First-principles data

Q: What does DFT (r2SCAN) give for Li2Mo3Ir15 [P2/m]?
A: The magnetic moment is 0.00 μB per atom.

Task: estimate the HSE06+D3 result for LiSi2P3 [Imm2].
Answer: magnetic moment 0.00 μB per atom

Q: What does DFT (r2SCAN) give for CaZnOS [P6_3mc]?
A: The magnetic moment is 0.00 μB per atom.

Task: estimate the DFT (r2SCAN) result for CaPd2Si2 [I4/mmm].
Answer: magnetic moment 0.00 μB per atom

Task: estimate the rev-vdW-DF2 result for Cu3AlO2 [P-3m1].
Answer: magnetic moment 0.00 μB per atom

Task: estimate the DFT (r2SCAN) result for Li4Si [P-3m1].
Answer: magnetic moment 0.00 μB per atom

Task: estimate the DFT (r2SCAN) result for Ba5Tl5Pb [P-6m2].
Answer: magnetic moment 0.00 μB per atom

Q: What does optB86b-vdW give for TiTa2Se6 [P-31m]?
A: The magnetic moment is 0.00 μB per atom.

Q: What does DFT (r2SCAN) give for LaZnAsO [R-3m]?
A: The magnetic moment is 0.00 μB per atom.

Q: What does DFT (r2SCAN) give for Sr2Pd2Pt2P3 [I-4m2]?
A: The magnetic moment is 0.00 μB per atom.

Task: estimate the r2SCAN+rVV10 result for CuGaTe2 [P-42c].
Answer: magnetic moment 0.00 μB per atom

Q: What does r2SCAN+rVV10 give for Na2CdSiSe4 [I-4]?
A: The magnetic moment is 0.00 μB per atom.

Task: estimate the r2SCAN+rVV10 result for InAl3As4 [P-43m].
Answer: magnetic moment 0.00 μB per atom

Task: estimate the DFT (r2SCAN) result for ZrNbCAs [P-3m1].
Answer: magnetic moment 0.00 μB per atom

Task: estimate the r2SCAN+U result for Li2CrO2F [P-3m1].
Answer: magnetic moment 0.00 μB per atom

Task: estimate the DFT (r2SCAN) result for SrRhBi3 [I4mm].
Answer: magnetic moment 0.00 μB per atom